C* on O-precovered, Si-terminated tetragonal WSi2(112) (12.1 O/nm²), 1.24 nm² cell by rev-vdW-DF2 (remark: the surface itself rearranges; the layer rearranges into a higher form than its reference, and a lower one may exist; may include a further rebuilding of the surface) -> shortest C–Si bond length between adsorbate and surface 1.92 Å, shortest C–W bond length between adsorbate and surface 1.93 Å